According to r²SCAN, Dy3Ru4Al12 in P63/mmc has a mean atomic volume of 16.6 Å³ per atom.
At the r²SCAN+U level, RbTl2Cu2F7 in I4/mmm shows an E_f of -2.11 eV per atom.
According to r²SCAN, tetragonal Am4 La1 N5 in I4/m has an E_f of -1.32 eV per atom.
At the r²SCAN level, Ag3Au12Zn in P4/mmm shows a real part of the dielectric function at 633 nm of -14 and an Im(ε) at 633 nm of 2.9.
According to r²SCAN+rVV10 shifted to the HSE06 gap, trigonal Cl6 Np1 Sn1 Tl1 in P-31c has a direct absorption edge (α = 1 μm⁻¹) of 4.54 eV, a computed E_onset − E_g of 0.85 eV, a direct absorption edge (α = 10 μm⁻¹) of 4.92 eV, an optical absorption coefficient for vertical transitions at a wavelength of 589 nm of 0.00 per μm and an ideal solar cell efficiency for a 0.5 μm thick absorber with direct absorption only of 0.1 %.
According to r²SCAN, Ti8Sn2Sb in C2/m has an E_f of -0.35 eV per atom.
At the r²SCAN level, Co2Ni5Ir2 in P-1 shows an E_f of 0.02 eV per atom.
At the r²SCAN level, cubic Sn1 Ti6 Zn1 in Pm-3 shows a log-log slope of magnetic moment versus volume of 5.12 and an inverse volume compressibility of 111 GPa.
At the r²SCAN level, hexagonal Al1 Au2 Mg1 in P63/mmc shows an unscreened Drude plasma energy of 6.60 eV, a lowest bare plasma energy over all polarisations of 5.19 eV, a lowest plasmon frequency of 12.27 eV, a negative of the ratio of the real to the imaginary part of the permittivity at 633 nm of 0.14, a total solar absorptance of an opaque surface of 33 % and a visible light transmittance of a 10 nm film of 19 %.
According to r²SCAN + SOC, defect chalcopyrite HgAl2S4 has a spin-splitting energy ΔE (VB) of 16 meV and a conduction band spin-splitting energy of 0.00 meV.
At the HSE level, AlZr3N2 in P63/mmc shows a computed bandgap energy of 0.00 eV.
At the r²SCAN level, orthorhombic Au4 Bi1 In2 Sn1 in Fmmm shows a NN Au–Sn separation of 2.78 Å, a NN Au–Bi separation of 2.87 Å and a NN Au–In separation of 2.87 Å.
At the r²SCAN level, tetragonal ordered BaPd2Sb0.5As1.5 in P-4m2 shows a ρλ product along the least favorable axis of 86.6 ×10⁻¹⁶ Ω m².
At the r²SCAN level, orthorhombic Sc2 Se1 Zr1 in Cmcm shows a NN Sc–Se separation of 2.75 Å and a NN Zr–Se separation of 2.84 Å.
According to r²SCAN+rVV10, monoclinic C28H18Br4CuF2N2O2 in C2 has a net magnetization of 0.02 Bohr magnetons per atom.
According to r²SCAN, monoclinic Ga1 Mg3 Sn2 in C2/c has a mean Bader atomic volume of magnesium of 7.7 Å3, a mean Bader atomic volume of gallium of 30.9 Å3 and a mean Bader atomic volume of tin of 39.1 Å3.